First-principles data

A neutral Cr-on-Sn antisite in Fe2CrCSn (P4/mmm) (30-atom cell) was studied in PBEsol+DMFT, where its largest lasting moment of a d shell in the paramagnet equals 2.568 μB and its largest instantaneous moment of a d shell equals 3.280 μB.
Within PET-OMat-S (machine-learned potential), tetragonal SrB2C2 (I4/mcm) is found to have a volume of 12.0 Å³/atom.
Within HSE06, a neutral Nb vacancy defect in hexagonal NbPdGe (P-62m) (27-atom cell, chemical potentials of the pure elements) (remark: doubtful: it includes the strain energy of another functional's geometry) is found to have a defect formation energy of 1.29 eV.
The (10-11) surface of BaCa2P2 (P-3m1) (3.6 Å film) was studied in optB88-vdW (remark: doubtful: it includes the strain energy of another functional's geometry), where its surface energy equals 0.62 J/m2.